DFT results

Within PBE, Mn3Fe3Si2 in R3m (remark: doubtful) is found to have a density of states within about 0.4 eV of the Fermi energy of 0.767 states/eV per atom, a spin polarization P close to the Fermi level of 48.45 % and a largest on-site spin moment of 2.409 μB.
The (010) surface of Al3PAs2 in Imm2 (6.0 Å film) was studied in PBE, where its calculated band gap equals 0.50 eV.
AlGaP₂ in Cm, #8 was studied in PBEsol (remark: doubtful), where its CBM effective mass equals 0.35 m₀.
Within LDA, iodine replacing tellurium (I(Te)) (site 4 of 4) in MoSTe in P3m1, #156 (8.33% I-doped) is found to have a density of states within about 0.4 eV of the Fermi energy of 0.180 states/eV per atom.
Within PBEsol, the Al₅InP₃As₃ (010) surface in Cm, #8 (film 17.9 angstroms in thickness) is found to have an average nearest-neighbor distance ⟨dNN⟩ of 2.399 Å, a slab thickness between the outermost nuclei of 16.94 Å and a minimum atomic pair distance r_min of 2.338 Å.
Arsenic replacing selenium (As(Se)) in sphalerite-type CdSe (1 out of 16) was studied in PBEsol, where its calculated width of the largest electronic gap close to EF equals 0.365 eV and its calculated HOMO-LUMO gap equals 0.000 eV. In the lab, undoped CdSe (zincblende, F-43m) shows a band gap of 1.7 eV (300 K).
The (11-20) surface of AgCrTe2 in R3m (6.2 Å film) was studied in LDA, where its largest on-site spin moment equals 3.584 μB.
Within r²SCAN+D3(BJ), a neutral oxygen vacancy (V(O)) in AgNO₂ in Imm2, #44 (32 atoms per supercell) is found to have a calculated width of the largest electronic gap close to EF of 0.600 eV and a calculated HOMO-LUMO gap of 0.414 eV.